B2O6Zn3 in P-1
functional: r2SCAN meta-GGA
formation energy: -2.06 eV/atom

CoLiP in P4/nmm
functional: DFT (PBE)
formation energy: -0.68 eV/atom

InRhY2 in Fm-3m
functional: r2SCAN meta-GGA
formation energy: -0.64 eV/atom

In2TeSe2 in Cm
functional: r2SCAN+rVV10
formation energy: -0.58 eV/atom

STb in Fm-3m
functional: r2SCAN meta-GGA
formation energy: -2.30 eV/atom

BaGa4As4O13 in I-4
functional: r2SCAN meta-GGA
formation energy: -1.73 eV/atom

InLiS2Zn in R3m
functional: r2SCAN meta-GGA
formation energy: -0.94 eV/atom

H2In2Sr2Yb in I4/mmm
functional: r2SCAN meta-GGA
formation energy: -0.61 eV/atom